{"compound": "WPt2", "space_group": "Immm, orthorhombic", "system": "(010) surface plane, 9.9 Å thick", "method": "LDA", "vacuum work function [eV]": 5.45}
{"compound": "YPtGa4", "space_group": "Cmcm, orthorhombic", "system": "(110) surface plane, 4.1 Å thick", "method": "r2SCAN", "vacuum work function [eV]": 4.00}
{"compound": "MgTiIrGa", "space_group": "F-43m", "system": "(110) surface, 6.6 Å film", "method": "r2SCAN", "vacuum work function [eV]": 4.08}
{"compound": "Fe2CoPd3", "space_group": "P4/mmm, tetragonal", "system": "(110) surface plane, 11.2 Å thick", "method": "HSE06", "vacuum work function [eV]": 4.41}